Calculated properties

A sheet of AgSbBr4 was studied in PW91 (remark: doubtful), where its hole effective mass (harmonic mean over directions) equals 1.033 m₀.

LaYAl2O6 (No. 155) was studied in GGA-PBE (remark: doubtful), where its hole effective mass (harmonic mean over directions) equals 1.010 m₀.

SiGe (No. 156) (at 4 GPa) was studied in DFT-LDA, where its hole effective mass (harmonic mean over directions) equals 0.191 m₀.

Within r2SCAN meta-GGA, Sn2SiN4 (No. 227) is found to have a hole effective mass (harmonic mean over directions) of 0.617 m₀, a modulus of rigidity (Hill average) of 159.3 GPa, a Young's modulus (Voigt–Reuss–Hill average) of 388.2 GPa, a C11 of 401.5 GPa and a C12 of 143.7 GPa.

AsNbO4 (No. 65) was studied in DFT-LDA (remark: doubtful: the gap is so narrow that the bands may be inverted), where its hole effective mass (harmonic mean over directions) equals 1.498 m₀.

Within mBJ, HfZr2SiO8 (No. 25) is found to have a hole effective mass (harmonic mean over directions) of 1.593 m₀.

Ba3ZrHf2O9 (P4/mmm) (+1% biaxial strain in the (001) plane) was studied in r2SCAN meta-GGA (remark: doubtful), where its hole effective mass (harmonic mean over directions) equals 1.287 m₀.

Within LAK, YScAl2N4 (No. 25) (-2.25% biaxial strain in the (100) plane) is found to have a hole effective mass (harmonic mean over directions) of 0.549 m₀.

Within r2SCAN meta-GGA, Rb12IClBr10 (No. 12) (remark: doubtful) is found to have a hole effective mass (harmonic mean over directions) of 1.325 m₀.

Within GGA-PBE, 8H-silicon carbide (No. 186) (+1.5% biaxial strain in the (0001) plane, other dimensions held) (remark: doubtful) is found to have a hole effective mass (harmonic mean over directions) of 0.602 m₀. As measured, unstrained SiC (alpha, wurtzite, P63mc) has a hole mass of 1 m_e (300 K).

Within DFT-LDA, WSTe (No. 8) (-2.4% uniaxial strain along [100], other dimensions held) is found to have a hole effective mass (harmonic mean over directions) of 0.914 m₀.

Pb2SnTiO6 (No. 44) was studied in PBEsol+U, where its hole effective mass (harmonic mean over directions) equals 0.697 m₀.

Within r2SCAN meta-GGA, TiSiC2 (Cm) (+0.8% biaxial strain in the (001) plane) is found to have a hole effective mass (harmonic mean over directions) of 0.904 m₀.

Within GGA-PBE, MgGeO2 (No. 99) (at 3 GPa) is found to have a hole effective mass (harmonic mean over directions) of 0.985 m₀.

HfZr3O8 (No. 3) was studied in GGA-PBE (remark: doubtful), where its hole effective mass (harmonic mean over directions) equals 2.707 m₀.

Within RPBE+D3, beta-tin(IV) nitride (No. 176) (remark: doubtful: the gap is so narrow that the bands may be inverted) is found to have a hole effective mass (harmonic mean over directions) of 2.492 m₀.